## PdLaSb [P63/mmc]
DFT-r2SCAN results
formation enthalpy: -1.27 eV per atom

## MoP [P63/mmc]
PET-OMat-S (machine-learned potential) results
formation enthalpy: -0.59 eV per atom